rev-vdW-DF2 predicts that the dissociation of adsorbed N$_2$H$_4$ into adsorbed NH$_2$NH and H on Cl-precovered Ir(111) (7.8 Cl atoms per nm²) (surface cell area 1.03 nm²) (remark: this method missed its lab check on clean surfaces' barriers; the layer rearranges into a higher form than its reference, and a lower one may exist; the barrier may be too high, as the path starts above the reactants' lowest state; the search may have missed a lower arrangement of the layer) has an E$_{TS}$ − E$_{IS}$, with the adsorbed reactant as initial state of 1.68 eV.

r²SCAN gives Bi migration by the vacancy mechanism in VN (P-6m2) (on V's site, paired with a vacancy of V) (remark: a structure wasn't relaxed in its final electronic state) a net Bader charge of the Bi atom in the transition state of 1.43 e, a μ(Bi) at the transition state of 0.04 Bohr magnetons, a defect relaxation volume in the saddle-point configuration of 13.9 Å3, a d$_{min}$(Bi-N) at the TS of 2.23 Å and a d$_{min}$(Bi-V) at the TS of 2.70 Å.

PBEsol ΔSCF on HSE06+D3(BJ) geometries gives an O atom (bonded to 2 Hf at 1.92 to 2.00 Å with an angle of 102°; 3.3 Å from the defect's centre; 1.4 Å into the amorphous HfO2 from the interface) at an O vacancy with added H (charge +1; 1.9 Å into the amorphous HfO2 from the interface) in a stack of monolayer WSe$_2$ capped with amorphous HfO$_2$ (remark: atoms' shifts narrowly missed their lab check; one small model of the interface) an O 1s CLS vs. the same atom with the defect absent of 0.12 eV, an O 1s binding-energy shift excluding final-state screening, vs. the same atom with no defect of 0.16 eV and an O 1s chemical shift due to final-state effects, relative to the same atom in the defect-free system of -0.04 eV.

RPBE on rescaled r2SCAN geometries gives P bound to the Co vacancy in cobalt aluminide (Pm$\bar{3}$m) (remark: not checked against measurements; run without spin, though r2SCAN would give the crystal moments; the small cell strains the interstitial, raising its energy) a base-10 logarithm of the number of vacancies per host atom needed to bind half of the phosphorus atoms at 100 °C of -50.6, a base-10 logarithm of the number of vacancies per host atom needed to bind half of the phosphorus atoms at 400 °C of -28.0 and a base-10 logarithm of the number of vacancies per host atom needed to bind half of the phosphorus atoms at 800 °C of -17.5.

LAK on r2SCAN geometries gives an O atom (bonded to 2 In and 2 Ga; 3.93 Å from the defect) at interstitial H (charge -1; as a hydroxyl; nearest metals Ga at 2.3 Å, Ga at 2.4 Å, In at 2.6 Å, In at 2.8 Å and Ga at 3.0 Å) in amorphous In-Ga-O with In:Ga = 2:1 (remark: such values missed their lab check; a learned potential made the glass; it may ionize in a larger cell; metals trap two of the electrons, and in HSE06 such forms are almost never as stable as charge +1; includes a lasting rearrangement of the glass; the sign means little, as η is near 1) a ¹⁷O quadrupole coupling C_Q (eQV_zz/h) of 1.90 MHz.

RPBE//rev-vdW-DF2 predicts that the reaction Rh(cod)(Cp)* → Rh(Cp)* + cod* on Rh(211) precovered with 11.2 H per nm² (1.78 nm² cell, cod: 1,5-cyclooctadiene) (remark: DFT didn't follow the whole path; the clean surface's value is doubtful) has a transition-state destabilisation relative to the clean surface, both energies referenced to the gas (positive = less stable) of 2.22 eV.

r²SCAN gives a Pt dopant on a B site in boron nitride (F$\bar{4}$3m) (remark: this charge state isn't settled) a Bader charge on Pt for defect charge state q = +1 of 0.99 e.

transition-state theory with Eckart tunneling on ωB97M-V//ωB97X-D3(BJ) gives the gas-phase protolysis GeCl4 + (CH3)3CNH2 → GeCl3NHC(CH3)3 + HCl (remark: this method missed its lab check on rates) a log10 k at 100 °C (high-pressure limit, k in cm³ molecule⁻¹ s⁻¹) of -21.3, a log10 k at 200 °C (high-pressure limit, k in cm³ molecule⁻¹ s⁻¹) of -20.0, a log10 k at 300 °C (high-pressure limit, k in cm³ molecule⁻¹ s⁻¹) of -19.2 and a log10 k at 400 °C (high-pressure limit, k in cm³ molecule⁻¹ s⁻¹) of -18.6.